Simulation summary

When a freestanding 1.19-nm-thick (0001)-oriented thin film of cobalt (Co) (#194) (slab of 6 atomic layers, ordered F adlayer (9.6 atoms/nm²) on the top surface) is calculated with DFT (PBEsol) (remark: not checked against measurements), the adsorption energy per F atom (against ½ F2, negative if bound, without zero-point energy) is -3.07 eV.
When a free-standing 1.13 nm thick (112) film of NbAs (I41md) (10 atomic layers, unlike faces with the top one Nb-terminated, with 3.2 F atoms/nm² adsorbed in an ordered layer on the top face) is calculated with RPBE on rescaled r2SCAN geometries (remark: not checked against measurements), the adsorption energy per F atom (against ½ F2, negative if bound, without zero-point energy) is -4.37 eV.
We ran RPBE on rescaled r2SCAN geometries on a freestanding 1.19-nm-thick (111)-oriented thin film of gold (Au) (#225) (slab of 5 atomic layers, ordered F adlayer (6.8 atoms/nm²) on the top surface) (remark: not checked against measurements) and found that its adsorption energy per F atom (against ½ F2, negative if bound, without zero-point energy) is -1.42 eV.